Simulation summary

Q: What does DFT-LDA give for AgIn (P4/mmm) (+1.2% biaxial strain in the (001) plane)?
A: The strain perpendicular to the (001) plane is -1.170 %.

Q: What does DFT-LDA give for ScIrSi3 (I4mm) (on the lattice of LaIrSi3)?
A: The N(E) within ~0.2 eV of E_F is 0.317 states/eV per atom.

Task: estimate the r2SCAN+SOC result for YInF6 (P4/mmm).
Answer: formation enthalpy -3.57 eV atom⁻¹

Q: What does r2SCAN meta-GGA give for a sheet of SbI3 (-1.6% biaxial strain in its plane)?
A: The average distance from each atom to its closest neighbor is 3.033 angstrom, the vertical distance between the top and bottom atoms is 3.587 angstrom, the shortest Sb–X distance (X in the first shell) is 3.033 angstrom and the longest Sb bond length in the first coordination shell is 3.033 angstrom.

Q: What does DFT-LDA give for Mg2ZnCl6 (C2/m, monoclinic) ((001) biaxial strain, ε = -2%)?
A: The calculated minimum vertical band gap is 4.775 eV.

Q: What does DFT (PBEsol) give for BAlNAs (Pmc21, orthorhombic) (lattice fixed to that of BAlNP)?
A: The bulk modulus B_0 is 202 GPa.

Q: What does PBEsol+SOC give for rock-salt SrTe ((001) biaxial strain, ε = +0.8%)?
A: The reciprocal of the direction-averaged inverse hole effective mass is 0.293 mₑ.

Task: estimate the DFT (PBEsol) result for ScCu2InO4 (C2/m, monoclinic) ((010) biaxial strain, ε = +3%).
Answer: CBM effective mass 0.48 mₑ